Calculated properties

We ran r²SCAN on W6RuC7 (space group P63/mmc, hexagonal) and found that its crystal density is 14.79 g/cc, its ΔE vs. competing phases is 93 meV atom⁻¹, its cohesive energy is 7.73 eV per atom and its density of states at the Fermi level is 0.22 per eV per atom.
When hexagonal tungsten mononitride (space group P-6m2, hexagonal) is calculated with r²SCAN, the crystal density is 16.13 g/cc, the ΔE vs. competing phases is 326 meV atom⁻¹, the cohesive energy is 6.53 eV per atom and the density of states at the Fermi level is 0.49 per eV per atom. In experiments on it, the density is 15940 kg/m³ (hexagonal).
When HoPtAl (space group P-62m, hexagonal) is calculated with r²SCAN, the crystal density is 11.10 g/cc, the ΔE vs. competing phases is 29 meV atom⁻¹ and the density of states at the Fermi level is 0.62 per eV per atom.
We ran r²SCAN on Hf3NbN (space group Pm-3m, cubic) and found that its crystal density is 12.14 g/cc, its cohesive energy is 6.84 eV per atom and its density of states at the Fermi level is 0.512 per eV per atom.
We ran r²SCAN on Hf6IrSb2 (space group P-62m) and found that its crystal density is 13.19 g/cc, its ΔE vs. competing phases is -49 meV atom⁻¹, its cohesive energy is 6.27 eV per atom and its density of states at the Fermi level is 0.50 per eV per atom.
We ran r²SCAN on Ta2V3Ge (space group P63/mmc, hexagonal) and found that its crystal density is 10.90 g/cc, its ΔE vs. competing phases is 18 meV atom⁻¹, its cohesive energy is 5.92 eV per atom and its density of states at the Fermi level is 1.14 per eV per atom.
When V5B6 (space group Amm2, orthorhombic) is calculated with r²SCAN, the crystal density is 5.60 g/cc, the ΔE vs. competing phases is 3 meV atom⁻¹, the cohesive energy is 6.39 eV per atom and the density of states at the Fermi level is 0.33 per eV per atom.
We ran r²SCAN on Li3Ga2BTe2S4 (space group I-42d, tetragonal) and found that its crystal density is 3.64 g/cc, its ΔE vs. competing phases is 80 meV atom⁻¹ and its cohesive energy is 3.63 eV per atom.